DFT results

Within r2SCAN, the B-O pair (interstitial B and interstitial O) in Mo (Im-3m) (108-site supercell, 2.92 Å apart, sharing 1 host neighbour, B beside 6 Mo, O beside 5 Mo) is found to have an excess relaxation volume of the pair over the two separated defects combined of -0.5 Å3, a maximum displacement d$_{max}$ of the host atoms of 0.45 Å, a q$_{Bader}$(B) of -1.00 e, a d$_{min}$(B-Mo) of 2.01 Å, a q$_{Bader}$(O) of -1.25 e and a d$_{min}$(O-Mo) of 1.96 Å. The O-S pair (O off-centre on a vacant Ir site and S off-centre on a vacant Ir site) in Ir (Fm-3m) (108-site supercell, 3.86 Å apart, on lattice sites 3.85 Å apart, sharing no host neighbours, O beside 3 Ir, S beside 4 Ir) was studied in r2SCAN, where its excess relaxation volume of the pair over the two separated defects combined equals 0.9 Å3, its maximum displacement d$_{max}$ of the host atoms equals 0.10 Å, its q$_{Bader}$(O) equals -0.79 e, its d$_{min}$(O-Ir) equals 2.01 Å, its displacement of O from the ideal lattice site equals 1.10 Å and its q$_{Bader}$(S) equals -0.20 e. The C-O interstitial pair in Ru (P6$_{3}$/mmc) (supercell of 96 sites, d(C–O) = 2.46 Å, 2 host neighbors in common, CN(C–Ru) = 6, CN(O–Ru) = 4) was studied in r2SCAN, where its excess relaxation volume of the pair over the two separated defects combined equals -0.3 Å3, its maximum displacement d$_{max}$ of the host atoms equals 0.40 Å, its q$_{Bader}$(C) equals -0.82 e, its d$_{min}$(C-Ru) equals 1.98 Å, its q$_{Bader}$(O) equals -0.95 e and its d$_{min}$(O-Ru) equals 1.86 Å. Within r2SCAN, the substitutional Zn-Cl pair (both on Cu sites) in Cu (Fm$\bar{3}$m) (supercell of 108 sites, pair distance 3.60 Å, ideal sites 3.57 Å apart, 4 shared host neighbours) is found to have an excess relaxation volume of the pair over the two separated defects combined of 0.1 Å3, a maximum displacement d$_{max}$ of the host atoms of 0.10 Å, a q$_{Bader}$(Zn) of 0.25 e, a d$_{min}$(Zn-Cu) of 2.54 Å, a displacement of Zn from the ideal lattice site of 0.01 Å and a q$_{Bader}$(Cl) of -0.61 e. Within r2SCAN, the As–N complex, with As substituting for Si and N sitting off-center in the Ni vacancy, in NiSi (Pnma) (MnP structure, 96-atom host supercell, relaxed distance 3.14 Å, ideal site distance 2.39 Å, no common host neighbors, N with 3 Si and 1 Ni neighbors) is found to have an excess relaxation volume of the pair over the two separated defects combined of -0.7 Å3, a maximum displacement d$_{max}$ of the host atoms of 0.44 Å, a q$_{Bader}$(As) of -0.10 e, a d$_{min}$(As-Ni) of 2.31 Å, a displacement of As from the ideal lattice site of 0.05 Å and a q$_{Bader}$(N) of -2.18 e. The Cu–Cu solute pair (both atoms on Ru lattice sites) in RuAl (Pm$\bar{3}$m) (isostructural with CsCl, 108 sites per supercell, pair at 4.21 Å with a nominal site separation of 4.22 Å, coordination shells sharing 4 host atoms) was studied in r2SCAN, where its excess relaxation volume of the pair over the two separated defects combined equals -0.2 Å3, its maximum displacement d$_{max}$ of the host atoms equals 0.10 Å, its q$_{Bader}$(Cu) equals -0.73 e, its d$_{min}$(Cu-Al) equals 2.63 Å and its displacement of Cu from the ideal lattice site equals 0.00 Å.